DFT results

Crystal  Symmetry  System  Theory  Remark  Result  measured
Ca₂AgIn₅  I4/mmm, No. 139  neutral point defect V_In (next to 4 Ca and 8 In), 32-atom cell, chemical potentials of the pure elements  r²SCAN  -  formation energy 0.9 eV  -
Ga₂AlP₃  Cc, No. 9  (010) surface, t_film = 17.3 Å  HSE06  -  electron affinity 4.1 eV  -
RuCu2Al3  P4/mmm  -  r²SCAN  -  lattice constant a 3.011 Å; lattice constant c 8.660 Å; density 6.537 g/cm³; mean distance to the nearest neighbour 2.557 Å; shortest distance between two atoms 2.539 Å  -
half-Heusler ZrNiBi  -  point defect Cu_Ni, sublattice concentration 1/8  BEEF-vdW  -  density of states within about 0.4 eV of the Fermi level 0.758 states/eV per atom  -
InGa3PAs3  P1  (010) surface, 4.0 Å film  HSEsol  -  calculated band gap 2.3 eV  -
ScGeTaO₆  P4₂nm, No. 102  (100) surface, t_film = 4.6 Å  r²SCAN  -  calculated smallest direct gap 4.228 eV  -
CoTeI  C2/m, No. 12  sheet, layer count 1  rVV10  -  ionization energy 5.1 eV  -
ordered In₀.₁₂₅Al₀.₈₇₅P₀.₁₂₅As₀.₈₇₅  Cm, No. 8  neutral point defect V_As (site 1 of 5), 32-atom cell, chemical potentials of the pure elements  LDA  doubtful: it includes the strain energy of another functional's geometry  formation energy 4.0 eV  -
calcium metaniobate (CaNb₂O₆)  C2/m, No. 12  (010) surface, t_film = 7.6 Å  HSE12s  -  electron affinity 2.4 eV  -
Co3Sn7  Im-3m  neutral Sn vacancy (4-fold site), 40-atom cell, Co-rich  LDA  doubtful: it includes the strain energy of another functional's geometry  formation energy 1.2 eV  -
ordered Ga₀.₅Al₀.₅As₀.₅Sb₀.₅  P3m1, No. 156  neutral point defect V_Al (next to 3 As and 1 Sb), 36-atom cell, chemical potentials of the pure elements  PET-OMat-S (machine-learned potential)  -  formation energy 2.9 eV  -
LaZn3Si  I4mm  -  PBEsol  -  density of states within about 0.2 eV of the Fermi level 0.279 states/eV per atom; shear modulus (Hill average) 57.26 GPa; Young's modulus (Hill average) 141.4 GPa; elastic constant C11 154.2 GPa; elastic constant C12 48.89 GPa; elastic constant C13 64.98 GPa  -
ordered Ga₀.₅Al₀.₅Te₀.₁₂₅Se₀.₈₇₅  P3m1, No. 156  neutral point defect V_Ga (site 1 of 4), 48-atom cell, chemical potentials of the pure elements  MACE-MPA-0 (machine-learned potential)  doubtful: it includes the strain energy of another functional's geometry  formation energy 1.2 eV  -
Y₆Si₂SbTe₃  P1̄, No. 2  point defect Ge_Si, sublattice concentration 1/6  r²SCAN  -  lattice constant a 4.280 Å; lattice constant b 8.690 Å; lattice constant c 9.666 Å; mean distance from the doped site to its 6 nearest neighbours 2.904 Å; change in volume per atom 0.094 %  -
B2 CoFe  -  point defect Ge_Co, sublattice concentration 1/16  PBEsol  -  density of states within about 0.4 eV of the Fermi level 0.936 states/eV per atom; spin polarisation near the Fermi level -62.90 %; net spin moment of the cell 68 μB; largest spin moment on one atom 2.693 μB  -
SrMg₂InSn  I4mm, No. 107  -  r²SCAN  -  density of states within about 0.4 eV of the Fermi level 0.252 states/eV per atom  -
Au₈Ag₃In₂  Cmmm, No. 65  neutral point defect Hᵢ, 26-atom host supercell  PBEsol  -  density of states within about 0.4 eV of the Fermi level 0.287 states/eV per atom  -
Nb₂Ru  P3̄m1, No. 164  -  r2SCAN+SOC  doubtful: it includes the strain energy of another functional's geometry  formation energy -0.3 eV per atom  -
Mg3ZrCu8  P3m1  Co substituting for Cu (site 1 of 4), 1 in 24  HSE12s  -  density of states within about 0.4 eV of the Fermi level 0.364 states/eV per atom; spin polarisation near the Fermi level -0.42 %; net spin moment of the cell 1.959 μB; largest spin moment on one atom 2.020 μB  -
PdP₂S₆  C2, No. 5  -  rVV10  without LO-TO splitting  highest zone-center phonon 548 cm⁻¹  -
copper(III) fluoride (CuF₃)  Im3̄, No. 204  neutral point defect Cuᵢ, 32-atom host supercell  TM  -  density of states within about 0.4 eV of the Fermi level 0.455 states/eV per atom  -
germanium carbide (GeC)  P3m1, No. 156  point defect Sb_Ge (site 5 of 5), with 20% antimony  LDA  -  net spin moment of the cell 0.992 μB; largest spin moment on one atom 0.429 μB  -
mitrofanovite Pt₃Te₄  -  point defect N_Te (site 2 of 2), sublattice concentration 1/16  LDA  -  density of states within about 0.4 eV of the Fermi level 0.376 states/eV per atom  -
ZrCuGa  F4̄3m, No. 216  neutral point defect Zr_Ga, 48-atom host supercell  PBEsol  -  density of states within about 0.4 eV of the Fermi level 0.317 states/eV per atom  -
Pd₃AuSb₈  R3̄, No. 148  point defect Bi_Sb (next to 1 Au, 2 Pd and 1 Sb), sublattice concentration 1/16  LDA  doubtful: it includes the strain energy of another functional's geometry  substitution energy 0.3 eV  -
chalcopyrite AgAlS2  I-42d  Cd substituting for Ag, 1 in 8  LDA  -  calculated widest gap near the Fermi level 1.439 eV; calculated gap between filled and empty levels 0.000 eV  undoped AgAlS2 (chalcopyrite, I-42d): band gap = 3.13 eV
Mg4IrPtSi2  P-6m2  (11-20) surface, 10.5 Å film  PBEsol  -  work function 4.3 eV  -
Si₂Te  Cmcm, No. 63  sheet, layer count 1  rVV10  -  density of states within about 0.2 eV of the Fermi level 0.139 states/eV per atom  -
La2Y2BiSb  Imma  -  SevenNet-l3i5 (machine-learned potential)  -  volume 32 Å³ per atom  -
Pt₆Cu₅Al  Cmmm, No. 65  (010) surface, t_film = 17.6 Å  MVS  -  calculated band gap 0.0 eV  -
Zr3Zn4In2  C2/m  (010) surface, 6.6 Å film  HSE06  doubtful: it includes the strain energy of another functional's geometry  surface energy 1.6 J/m²  -
Co2Pt  -  (001) film, about 11 Å thick, with Rh for the outermost Co  WC  -  largest spin moment on one atom 1.826 μB  -